Calculated properties

Q: What does PBEsol ΔSCF on r2SCAN geometries give for the Sn-Cu pair (Sn<sub>Ga</sub>–Cu<sub>Ga</sub>) in cubic gallium monoarsenide (charge -1, atom: Sn with 4 As at 2.58 to 2.61 Å, part of the defect) (remark: such values missed their lab check, which had only other elements; one k-point can split like atoms by about 0.3 eV)?
A: The core-level Sn 3d binding-energy shift (relative to Sn on Ga's site at charge +1) is -0.56 eV.